Computed values

compound & space group & theory & CIELAB lightness & a* coordinate in CIELAB color space & CIE b* & CIELAB chroma C* \\
\hline
TiCoP & Pnma, #62 & r²SCAN & 77 & 2 & -1 & 2 \\
YbZrAs2 & R-3m & r²SCAN & 70 & -3 & 5 & 6 \\
ZrMnGe$_2$ & P4/nmm, #129 & r²SCAN & 78 & 3 & 3 & 4 \\
Y$_2$NiCu$_4$Ga$_3$ & P$\bar{4}$m2, #115 & r²SCAN & 84 & -1 & 16 & 16 \\